[B3LYP-D4/C-PCM] first transition state in the aqueous cleavage of the Ge-F bond of [GeF5-F]²⁻ by acid hydrolysis with H3O⁺, 3 further explicit waters, etchant at 1 mol/L, dissociative path; at this point: Ge-F breaks and H transfer: Ge–F_LG distance (LG: leaving group) = 3.245 Å, magnitude of the unstable-mode frequency = 52 cm-1
[r2SCAN-D4//PBE0-D3(BJ)] gas-phase reaction Pt(CO)3(SMe2) → Pt(CO)3 + Me2S (remark: not checked against measurements): bond dissociation enthalpy, ΔH_298 = 49.1 kJ/mol
[DFT (r2SCAN)] amorphous 3:1:1 indium-gallium-zinc oxide, metal atom (of those within 4 Å) whose 1s level changes most at an O vacancy (charge +2) (remark: such values missed their lab check; a learned potential made the glass; some sites include a lasting rearrangement of the glass): ⁶⁷Zn QCC magnitude (C_Q), avg. of 5 sites where the metal is Zn = 41.7 MHz, lowest absolute value of C_Q(⁶⁷Zn) across 5 Zn-occupied sites = 21.9 MHz, greatest magnitude of C_Q = e²qQ/h for ⁶⁷Zn among 5 sites where the species is Zn = 51.6 MHz, 1σ width of the distribution of zinc-67 quadrupolar coupling (C_Q) magnitudes over 5 Zn sites = 11.7 MHz
[r2SCAN + T-matrix and Boltzmann transport] 4H-SiC (P63mc), Sb on Si's site, 4H polytype, hexagonal (h) Si site, charge +1, no free-carrier scattering, 1e20 defects/cm³, averaged over directions (remark: this method missed its lab check on dopants that give free carriers; the defect's scattering is probably a little low): κ_lat at 300 K with boundary scattering (L = 20 nm) = 25.6 W/m·K, κ_lat at 300 K with boundary scattering (L = 100 nm) = 54.0 W/m·K, κ_lat at 300 K with boundary scattering (L = 1000 nm) = 87.2 W/m·K